Calculated properties

crystal & space group & case & functional & remark & defect formation energy [eV] \\
\hline
Bi₃TeSe₂ & P3m1 & neutral Se-on-Bi antisite (site 6 of 6), 36-atom cell, from the pure elements & r²SCAN+D4 & doubtful: it includes the strain energy of another functional's geometry & 2.00 \\
HgBa₂CuO₄ & P4/mmm & neutral O vacancy (5-fold site), 32-atom cell, from the pure elements & MACE-MPA-0 (machine-learned potential) & - & 2.54 \\
Ge₃Si₅ & Amm2 & neutral interstitial Ge, 32-atom cell, Si-rich & DFT (LDA) & - & 3.33 \\
ScInGaN₃ & Imm2 & neutral interstitial N, under -2.4% of biaxial strain in the (001) plane ({001} on the underlying tetragonal axes), 30-atom cell, from the pure elements & SevenNet-l3i5+D3(BJ) (machine-learned potential) & doubtful & 1.36 \\
NaLiNb2O6 & R3 & neutral Na-on-Li antisite, 40-atom cell, from the pure elements & DFT (r2SCAN) & - & 0.30 \\
SnGeSi₆O₁₆ & C2 & neutral O vacancy (site 4 of 8), 24-atom cell, from the pure elements & SevenNet-l3i5 (machine-learned potential) & - & 3.56 \\
TiNbSi₄ & F222 & neutral Si vacancy (10-fold site), 36-atom cell, from the pure elements & DFT (r2SCAN) & - & 2.33 \\
CdZnTe₂ & R3m & neutral Te vacancy (next to 3 Cd and 1 Zn), 28-atom cell, from the pure elements & DFT-PBE & - & 2.00 \\
CuFeMn₂O₆ & R3 & neutral Fe-on-Cu antisite, 40-atom cell, from the pure elements & DFT (r2SCAN) & doubtful: it includes the strain energy of another functional's geometry & -0.90 \\
SnSi₄C₅ & I4̄ & neutral C vacancy (next to 3 Si and 1 Sn), 30-atom cell, from the pure elements & DFT (r2SCAN) & doubtful: it includes the strain energy of another functional's geometry & 3.85 \\
KH₂PO₃S & Cm & neutral H vacancy, 32-atom cell, from the pure elements & MACE-MPA-0+D3(BJ) (machine-learned potential) & - & 1.57 \\
Cs2PbO3 & Cmcm & neutral O vacancy (3-fold site), 36-atom cell, from the pure elements & DFT (LDA) & doubtful: it includes the strain energy of another functional's geometry & 1.51 \\
Co₂P & I4/mmm & neutral Co vacancy, under +1.5% of biaxial strain in the (001) plane, 24-atom cell, Co-rich & DFT (LDA) & - & 1.69 \\
GeSi₉ & R3m & neutral Si vacancy (site 8 of 9), 30-atom cell, Ge-rich & SevenNet-l3i5 (machine-learned potential) & - & 1.76 \\
MgF₂ & Imma & neutral interstitial F, 24-atom cell, F-rich & SevenNet-l3i5 (machine-learned potential) & - & -0.91 \\
Ba2HfNbO6 & P4/mmm & neutral O interstitial, 30-atom cell, from the pure elements & DFT-PBEsol & doubtful & -1.61 \\
antifluorite K2O & Fm-3m & neutral O vacancy, 48-atom cell, K-rich & r²SCAN+D4 & - & 1.45 \\
NbV₃O₈ & Cmmm & neutral O vacancy (site 2 of 3), 24-atom cell, from the pure elements & DFT-PBEsol & - & 4.50 \\
YPdAl & P31m & neutral Pd vacancy (next to 3 Al and 6 Y), 27-atom cell, from the pure elements & PET-OMat-S (machine-learned potential) & - & 2.20 \\
In5Bi & R-3m & neutral In-on-Bi antisite, 24-atom cell, Bi-rich & vdW-DF-cx & doubtful: it includes the strain energy of another functional's geometry & 0.06 \\
Mn₆FeCu & Pm3̄ & neutral Cu vacancy, 32-atom cell, from the pure elements & SevenNet-l3i5 (machine-learned potential) & - & 0.39 \\
HfZr₃CN₃ & R3m & neutral interstitial H atom, 32-atom cell, from the pure elements & PET-OMAD-S (machine-learned potential) & - & 1.07 \\
In₂SeS & P6̄m2 & neutral S-on-In antisite (next to 1 In and 3 S), under +0.8% of biaxial strain in the (0001) plane, 32-atom cell, from the pure elements & PBE+D3(BJ) & - & 2.36 \\
HfZr₃O₈ & P4̄2m & neutral Hf-on-Zr antisite (site 2 of 2), 24-atom cell, from the pure elements & MACE-MPA-0+D3(BJ) (machine-learned potential) & - & -0.61 \\